Simulation summary

Cs2 F6 Pa1 in P-3m1 by r2SCAN+rVV10 => volume 20.3 Å³/atom
ordered Sn₀.₇₅Ge₀.₂₅O₂ in Immm by DFT (r2SCAN) => bulk modulus 213 GPa
Pt1 Te1 Y4 in Pnma by DFT (r2SCAN) => root-mean-square Fermi velocity 2.40 10⁵ m/s, plasma frequency along a 1.24 eV, plasma frequency along b 3.21 eV, plasma frequency along c 0.92 eV
Ba3 Lu2 O6 in P4₂/ncm by DFT (r2SCAN) => net moment 0.00 μB/atom